RPBE ΔSCF on r2SCAN+rVV10 geometries gives a surface Ti atom (bonded to 8 Si, and to F of the adsorbate; 0.1 Å above the adsorbate-free surface's top heavy atom) beside reacted SiMe3F (split into C3H9Si (on Si and Ti) and F (on Ti)) on bare C54-TiSi2(001) (coverage 0.64 per nm²) (remark: its lab check passed, but had no case like this; the thin slab distorts; the surface is metastable, as it has a lower form; its calibration, in a metal, may not carry over; other products may be lower) a Ti 2p3/2 binding energy (referenced to the Fermi level, calibrated to one measured line) of 454.47 eV.
r2SCAN ΔSCF gives a Ti atom (bonded to 5 N at 2.00 to 2.16 Å and 1 F at 2.10 Å; bonded to the added F; in the electrode's outer plane) at F on O's site (1.9 Å into the amorphous ZrO2 from the electrode's outer plane) in a stack of TiN(001)/a-ZrO₂/TiN(001) stack with 5.2 extra O atoms per nm² (remark: atoms' shifts narrowly missed their lab check; one small model of the interface) a Ti 2p3/2 BE (vs. EF, calibrated to one measured line) of 455.57 eV and a Ti 2p core-level shift relative to the mean binding energy inside the defect-free electrode of 0.49 eV.
r2SCAN ΔSCF predicts that an added Ti atom (bonded to 5 O at 1.88 to 2.17 Å and 1 N at 2.05 Å; 2.1 Å into the amorphous HfO2 from the electrode's outer plane) at Ti on Hf's site (2.1 Å into the amorphous HfO2 from the electrode's outer plane) in a stack of TiN(001)–amorphous HfO₂–TiN(001) junction (remark: atoms' shifts narrowly missed their lab check; one small model of the interface; the stack has a lower, rebuilt form; a final state screened by an electron from the metal, up to 1 eV under the poorly screened one) has a Ti 2p3/2 BE (vs. EF, calibrated to one measured line) of 455.89 eV and a Ti 2p core-level shift relative to the mean binding energy inside the defect-free electrode of 0.71 eV.
RPBE ΔSCF on r2SCAN+rVV10 geometries predicts that a surface Ti atom (bonded to 5 N, and to Cl of the adsorbate; 0.1 Å below the adsorbate-free surface's top heavy atom; one of 3 alike) beside reacted PCl3 (split into Cl2P (on Ti) and Cl (on Ti)) on bare TiN(100) surface (surface coverage 0.86 nm⁻²) (remark: its lab check passed, but had no case like this; its calibration, in a metal, may not carry over; other products may be lower) has a Ti 2p3/2 binding energy (referenced to the Fermi level, calibrated to one measured line) of 454.93 eV.